First-principles data

Calculations on ordered Ta$_{0.75}$Nb$_{0.25}$W$_{0.25}$Mo$_{0.75}$ in Cmm2 with PBE yield a unit cell dimension a of 3.234 Å, a cell parameter along the b axis of 4.633 Å, a lattice constant c of 18.01 Å, a D$_{calc}$ of 13.63 g cm⁻³, an average distance from each atom to its closest neighbor of 2.768 Å and a minimum first-shell distance around Nb of 2.770 Å.
With PET-MAD-S 1.6 (machine-learned potential), we obtain for HfSe2 in Pca21 (remark: doubtful: it includes the strain energy of another functional's geometry) a relative total energy (P21/c phase taken as zero) of 32.77 meV/atom.